DFT results

1. Be4TeO3 (space group No. 215): r²SCAN E_f -1.58 eV per atom
2. RbAlPH (space group No. 186), -3% biaxial strain in the (0001) plane: LDA softest optical mode frequency at q = 0 (negative if unstable) 66.57 cm-1